First-principles data

crystal & symmetry & theory & remark & net moment [μB per atom] \\
\hline
Hf4AuC2N & R-3m & DFT (r2SCAN) & - & 0.00 \\
Bi₃₁Ca₁₆SbO₆₄ & Cm & r2SCAN+rVV10 & - & 0.00 \\
Co15AgB16 & Cm & DFT (r2SCAN) & - & 0.00 \\
AgCuI2 & I-42d & DFT (r2SCAN) & - & 0.00 \\
ZrP₂O₆F₂ & P3̄m1 & DFT (r2SCAN) & - & 0.00 \\
rhombohedral double perovskite BiBa₂SbO₆ & - & DFT (r2SCAN) & - & 0.00 \\
Tb₄P₃ & R3̄m & r2SCAN+D4 & 4f moments left out & 0.00 \\
IrSrTeO₆ & P312 & DFT (r2SCAN) & the magnetic order is undecided & 0.00 \\
Cu₂₄SbP₇Se₁₆S₁₆ & Cm & r2SCANh & - & 0.00 \\
La5AsS4 & C2/m & r2SCAN+rVV10 & - & 0.00 \\
AgReO₄ (silver perrhenate) & I4₁/a & DFT (r2SCAN) & - & 0.00 \\
IrCs₃F₇ & P4/mbm & DFT (r2SCAN) & the magnetic order is undecided & 0.09 \\